Computed values

[HSE06 hybrid DFT] monoclinic HfO2, pair made of N substituting for O and Si substituting for Hf (remark: some electrons of N_O–Si_Hf(-2) may be the host's own): pairing energy for N_O (q = -1) + Si_Hf (q = -1) -> (N_O–Si_Hf) (q = -2) (positive = bound) = -0.22 eV
[HSE06 hybrid DFT] alpha-quartz GeO2 (P3_121, no. 152), pair made of Al substituting for Ge and P substituting for Ge: pairing energy for Fermi level at the host's own trapped hole's level (positive = bound) = -0.06 eV, pairing energy for EF = Ev + Eg/2 (positive = bound) = 1.05 eV, pairing energy for neutral pair from neutral constituents (positive = bound) = 5.06 eV
[HSE06 hybrid DFT] 2H-MoS2 (P6_3/mmc, no. 194), pair made of C substituting for S and Se substituting for S: pairing energy for p-type limit, EF = Ev (positive = bound) = 0.12 eV, pairing energy for EF = Ev + Eg/2 (positive = bound) = 0.04 eV, pairing energy for neutral pair from neutral constituents (positive = bound) = 0.12 eV
[HSE06 hybrid DFT] beta-Ga2O3, pair made of Mg substituting for Ga and H at an interstitial site: pairing energy for Fermi level at the host's own trapped hole's level (positive = bound) = 0.20 eV, pairing energy for EF = Ev + Eg/2 (positive = bound) = 0.65 eV, pairing energy for n-type limit, EF = Ec (positive = bound) = 0.65 eV, pairing energy for neutral pair from neutral constituents (positive = bound) = 4.05 eV
[PBE0] low quartz (SiO2), pair made of C substituting for O and an O vacancy (remark: C_O–v_O(-2) has rearranged away from the named sites): pairing energy for C_O (q = -2) + V_O (q = 0) -> (C_O–V_O) (q = -2) (positive = bound) = 1.14 eV
[PBE0] hexagonal La2O3, pair made of Ge substituting for La and Ge substituting for La: pairing energy for Ge_La (q = +1) + Ge_La (q = +1) -> (Ge_La–Ge_La) (q = +2) (positive = bound) = -0.14 eV, pairing energy for Ge_La (q = -1) + Ge_La (q = +1) -> (Ge_La–Ge_La) (q = 0) (positive = bound) = 0.71 eV, pairing energy for Ge_La (q = -1) + Ge_La (q = -1) -> (Ge_La–Ge_La) (q = -2) (positive = bound) = 0.36 eV
[HSE06 hybrid DFT] 4H-SiC, pair made of N substituting for C and O substituting for C: pairing energy for N_C (q = +1) + O_C (q = +2) -> (N_C–O_C) (q = +3) (positive = bound) = -0.87 eV, pairing energy for N_C (q = +1) + O_C (q = +1) -> (N_C–O_C) (q = +2) (positive = bound) = -0.40 eV, pairing energy for N_C (q = +1) + O_C (q = 0) -> (N_C–O_C) (q = +1) (positive = bound) = 0.21 eV, pairing energy for N_C (q = +1) + O_C (q = 0) + 2 e⁻ -> (N_C–O_C) (q = -1) (positive = bound) = 0.74 eV
[HSE06 hybrid DFT] zinc blende ZnS, pair made of Na substituting for Zn and Na substituting for Zn: pairing energy for p-type limit, EF = Ev (positive = bound) = 1.58 eV, pairing energy for EF = Ev + Eg/2 (positive = bound) = -0.50 eV, pairing energy for n-type limit, EF = Ec (positive = bound) = -0.50 eV, pairing energy for neutral pair from neutral constituents (positive = bound) = 1.58 eV
[PBE0] beta-Si3N4 (P63/m), Ge on Si's site next to a vacancy of N: pairing energy for Ge_Si (q = 0) + V_N (q = +3) -> (Ge_Si–V_N) (q = +3) (positive = bound) = 0.24 eV, pairing energy for Ge_Si (q = 0) + V_N (q = +1) -> (Ge_Si–V_N) (q = +1) (positive = bound) = 1.04 eV, pairing energy for Ge_Si (q = 0) + V_N (q = 0) -> (Ge_Si–V_N) (q = 0) (positive = bound) = 1.17 eV, pairing energy for Ge_Si (q = 0) + V_N (q = -1) -> (Ge_Si–V_N) (q = -1) (positive = bound) = 1.21 eV, pairing energy for Ge_Si (q = 0) + V_N (q = -2) -> (Ge_Si–V_N) (q = -2) (positive = bound) = 1.52 eV, pairing energy for Ge_Si (q = -2) + V_N (q = -1) -> (Ge_Si–V_N) (q = -3) (positive = bound) = 1.18 eV
[PBE0] α-Al2O3 (R-3c, no. 167), pair made of Cl substituting for O and Mg substituting for Al: pairing energy for Cl_O (q = +1) + Mg_Al (q = +1) -> (Cl_O–Mg_Al) (q = +2) (positive = bound) = 1.01 eV, pairing energy for Cl_O (q = +1) + Mg_Al (q = -1) -> (Cl_O–Mg_Al) (q = 0) (positive = bound) = 0.78 eV
[r2SCAN meta-GGA] ordered Hf0.5Zr0.5O2 (Pc, no. 7), pair made of F substituting for O and Sr substituting for Hf, compositionally ordered alloy (remark: the host may rearrange around F_O–Sr_Hf(+2); the host may rearrange around Sr_Hf(+1)): pairing energy for F_O (q = +1) + Sr_Hf (q = +1) -> (F_O–Sr_Hf) (q = +2) (positive = bound) = 0.43 eV
[r2SCAN meta-GGA] m-ZrO2, pair made of Cl substituting for O and La substituting for Zr: pairing energy for Cl_O (q = +2) + La_Zr (q = 0) -> (Cl_O–La_Zr) (q = +2) (positive = bound) = 0.70 eV, pairing energy for Cl_O (q = +1) + La_Zr (q = -1) -> (Cl_O–La_Zr) (q = 0) (positive = bound) = 0.67 eV, pairing energy for Cl_O (q = 0) + La_Zr (q = -1) -> (Cl_O–La_Zr) (q = -1) (positive = bound) = 0.60 eV
[HSE06 hybrid DFT] hexagonal GaN, pair made of P substituting for N and Si substituting for Ga: pairing energy for p-type limit, EF = Ev (positive = bound) = -0.20 eV, pairing energy for EF = Ev + Eg/2 (positive = bound) = -0.04 eV, pairing energy for n-type limit, EF = Ec (positive = bound) = -0.04 eV, pairing energy for neutral pair from neutral constituents (positive = bound) = -0.04 eV
[PBE0] h-BN (P63/mmc), B on N's site next to interstitial H: pairing energy for B_N (q = 0) + H_i (q = +1) -> (B_N–H_i) (q = +1) (positive = bound) = 0.43 eV, pairing energy for B_N (q = -1) + H_i (q = +1) -> (B_N–H_i) (q = 0) (positive = bound) = 2.89 eV, pairing energy for B_N (q = 0) + H_i (q = -1) -> (B_N–H_i) (q = -1) (positive = bound) = 2.81 eV
[HSE06 hybrid DFT] bixbyite In2O3 (Ia-3, no. 206), pair made of Hf substituting for In and H at an interstitial site: pairing energy for Fermi level at the host's own trapped hole's level (positive = bound) = -0.33 eV, pairing energy for EF = Ev + Eg/2 (positive = bound) = -0.33 eV, pairing energy for n-type limit, EF = Ec (positive = bound) = -0.33 eV, pairing energy for neutral pair from neutral constituents (positive = bound) = -0.33 eV
[r2SCAN meta-GGA] rhombohedral AlLaO3 (R-3c, no. 167), pair made of an Al vacancy and H at an interstitial site: pairing energy for V_Al (q = -3) + H_i (q = +1) -> (V_Al–H_i) (q = -2) (positive = bound) = 2.33 eV
[HSE06 hybrid DFT] zinc blende GaAs (F-43m, no. 216), pair made of In substituting for Ga and Li at an interstitial site: pairing energy for p-type limit, EF = Ev (positive = bound) = 0.02 eV, pairing energy for EF = Ev + Eg/2 (positive = bound) = 0.02 eV, pairing energy for n-type limit, EF = Ec (positive = bound) = 0.02 eV, pairing energy for neutral pair from neutral constituents (positive = bound) = 0.02 eV
[r2SCAN meta-GGA] HfSiO4 (I4_1/amd, no. 141), pair made of a Hf vacancy and H at an interstitial site (remark: v_Hf–H_i(-5) may not be converged; v_Hf(-4) may not be converged): pairing energy for V_Hf (q = -4) + H_i (q = -1) -> (V_Hf–H_i) (q = -5) (positive = bound) = -0.87 eV
[r2SCAN meta-GGA] B4 ZnO, pair made of Ag substituting for Zn and Cl substituting for O: pairing energy for Ag_Zn (q = 0) + Cl_O (q = +1) -> (Ag_Zn–Cl_O) (q = +1) (positive = bound) = 0.42 eV, pairing energy for Ag_Zn (q = -1) + Cl_O (q = +1) -> (Ag_Zn–Cl_O) (q = 0) (positive = bound) = 0.79 eV
[PBE0] cubic Y2O3 (Ia-3), F on O's site next to Hf on Y's site: pairing energy for F_O (q = +1) + Hf_Y (q = +1) -> (F_O–Hf_Y) (q = +2) (positive = bound) = -0.42 eV, pairing energy for F_O (q = -1) + Hf_Y (q = +1) -> (F_O–Hf_Y) (q = 0) (positive = bound) = 0.44 eV, pairing energy for F_O (q = -1) + Hf_Y (q = 0) -> (F_O–Hf_Y) (q = -1) (positive = bound) = 0.22 eV, pairing energy for F_O (q = -1) + Hf_Y (q = -1) -> (F_O–Hf_Y) (q = -2) (positive = bound) = 0.15 eV
[HSE06 hybrid DFT] Cu2O (Pn-3m), interstitial H next to interstitial H: pairing energy for p-type limit, EF = Ev (positive = bound) = 0.05 eV, pairing energy for EF = Ev + Eg/2 (positive = bound) = 1.19 eV, pairing energy for neutral pair from neutral constituents (positive = bound) = 1.19 eV
[HSE06 hybrid DFT] alpha-SnO, pair made of N substituting for O and an O vacancy: pairing energy for N_O (q = -1) + V_O (q = +2) -> (N_O–V_O) (q = +1) (positive = bound) = 0.61 eV, pairing energy for N_O (q = -1) + V_O (q = 0) -> (N_O–V_O) (q = -1) (positive = bound) = 0.15 eV
[HSE06 hybrid DFT] InGaZnO4 (P2/m), Sn on Ga's site next to a vacancy of Ga, an ordered alloy (remark: v_Ga can rearrange into a lower defect): pairing energy for Sn_Ga (q = +1) + V_Ga (q = -3) -> (Sn_Ga–V_Ga) (q = -2) (positive = bound) = 1.43 eV
[PBE0] fluorite CaF2, pair made of O substituting for F and a Ca vacancy (remark: O_F–v_Ca(-3) may not be converged; O_F–v_Ca can rearrange into a lower defect): pairing energy for O_F (q = -1) + V_Ca (q = -2) -> (O_F–V_Ca) (q = -3) (positive = bound) = -1.77 eV